Calculated properties

compound	space group	case	functional	remark	result
PtCuAl4	P4/mmm	-	PBEsol	-	lattice parameter a 4.115 Å; c lattice constant 5.825 Å
RbKTc2O8	I-4	-	SevenNet-l3i5 (machine-learned potential)	-	K_0 16 GPa
ThFe2CSi	Cmcm	(100) surface, 5.8 Å film	PBEsol	-	net magnetization 0.26 μB/atom
NbMo3S8	Pmm2	neutral S vacancy (V_S) (site 2 of 4), 24 atoms per supercell, pure elements as reference	PBE	doubtful: it includes the strain energy of another functional's geometry	defect formation enthalpy ΔH_f 2.96 eV
Ba3SnTi2O9	Cmm2	neutral Ba vacancy (V_Ba) (site 2 of 2), periodic cell with 30 atoms	PBE	-	computed largest eigenvalue gap in the neighborhood of the Fermi level 2.722 eV; computed E_LUMO − E_HOMO 0.000 eV
In2AsBi	P4mm	2D sheet, 2-layer slab	r2SCAN+D3(BJ)	-	energy of cleavage 0.59 J m⁻²
TaNbC	P3m1	neutral Ta self-interstitial (Ta_i), 27 atoms per supercell, pure elements as reference	LDA	doubtful: it includes the strain energy of another functional's geometry	defect formation enthalpy ΔH_f 5.91 eV
perovskite YTiO3	Pnma	(001) slab, film 7.8 angstroms in thickness	PBEsol	-	density of states N(E) averaged over approximately E_F ± 0.2 eV 0.592 states/eV per atom
In2AlPAs2	Cm	(010) slab, film 6.2 angstroms in thickness	PBE+D3(BJ)	doubtful: it includes the strain energy of another functional's geometry	surface energy γ 0.84 J m⁻²
KRbAu2	Fm-3m	(110) surface, 14.5 Å film	HSE06	-	computed direct band gap 0.759 eV
bcc tantalum	-	(110) slab, film 13.9 angstroms in thickness	PBEsol	-	mean distance to the closest neighbouring atom 2.785 Å; film thickness t from the outermost nuclear positions 11.39 Å; shortest nearest-neighbor distance 2.760 Å
ordered In0.5Ga0.5N	R-3m	-	SevenNet-0 (machine-learned potential)	-	V/N 11.6 Å3/atom
ScVB4	Pmmm	neutral B vacancy (Vac_B) (site 2 of 2), 24 atoms per supercell, pure elements as reference	PET-MAD-S 1.6 (machine-learned potential)	-	defect formation enthalpy ΔH_f 2.35 eV
ordered NiGe0.5Si0.5	Pmm2	neutral Si vacancy (V_Si), periodic cell with 32 atoms	r2SCAN	-	density of states N(E) averaged over approximately E_F ± 0.4 eV 0.478 states/eV per atom
Hf2Zr3S10	C2/m	sheet, 2 layers	r2SCAN	doubtful: differences from other cells or methods may come from unequal k-meshes, smearings or other settings	electron band mass 0.54 m0
GeSi2C2Sn	P3m1	(11-20) slab, film 7.0 angstroms in thickness	PBEsol	doubtful: the gap is so narrow that the bands may be crossed or inverted	computed energy band gap 0.13 eV
In3AlAs4	Pmm2	neutral As vacancy (next to 1 Al and 3 In), 32-atom cell, from the pure elements	PBE	-	defect formation enthalpy ΔH_f 2.75 eV
zinc-blende CdTe	F-43m	(110) surface, 4.6 Å film	PBEsol+D3	-	surface energy γ 0.38 J m⁻²
InAl2N3	Cm	-	PBE+D3	-	computed energy band gap 1.89 eV
AgCd2AlTe4	Amm2	Fe-for-Cd substitution (Fe_Cd) (site 2 of 2), doped with 12.5% iron	PBEsol	-	net magnetic moment of the simulation cell (spin only) 3.926 μB; maximum site-projected spin moment 3.056 μB
LaFeSi	P4/nmm	(100) slab, film 8.1 angstroms in thickness	PBE	doubtful: it includes the strain energy of another functional's geometry	surface energy γ 1.46 J m⁻²
BaPbH6	R-3m	(11-20) surface, 10.9 Å film	PBEsol	-	conduction band minimum below the vacuum level 4.50 eV
WTiO4	I-4m2	(100) slab, film 3.9 angstroms in thickness	WC	-	surface energy γ 1.00 J m⁻²
Pt3PdSi4	Pm	neutral Pd vacancy (V_Pd), periodic cell with 32 atoms	PBEsol	-	average outward movement of the atoms coordinating the defect site -0.100 Å; largest host-atom relaxation distance 0.229 Å
half-Heusler titanium cobalt antimonide	-	-	PBE	doubtful	one-third of the trace of the high-frequency dielectric tensor 20.39; polarization-averaged long-wavelength refractive index 4.516
CrAu4	I4/m	(110) slab, film 9.2 angstroms in thickness	PW91	-	net magnetization 0.80 μB/atom
RhAsI	P3m1	2D sheet, 2-layer slab	PBE+D3(BJ)	doubtful	work function 4.54 eV
Li2AgCd	F-43m	(100) slab, film 6.9 angstroms in thickness	rev-vdW-DF2	doubtful: it includes the strain energy of another functional's geometry	surface energy γ 0.88 J m⁻²
ScZnInO4	R3m	(11-20) slab, film 3.4 angstroms in thickness	LDA	-	ionization potential 6.35 eV
KLaO2	R-3m	Y-for-La substitution (Y_La), 1 in every 7 substituted	PBEsol	-	lattice parameter a 3.653 Å; c lattice constant 18.53 Å; average distance from the impurity site to the 6 nearest atoms 2.319 Å; relative change in volume per atom -1.941 %
CoCu2	-	(0001) film, about 13 Å thick ({111} on the underlying cubic axes), with Au for the outermost Cu	PBE	-	density of states N(E) averaged over approximately E_F ± 0.2 eV 0.953 states/eV per atom; spin polarisation near the Fermi level -68.90 %; maximum site-projected spin moment 1.797 μB
BiSbSTe2	R3m	2D sheet, 1-layer-thick film	PBEsol+D3	doubtful	conduction band minimum below the vacuum level 4.92 eV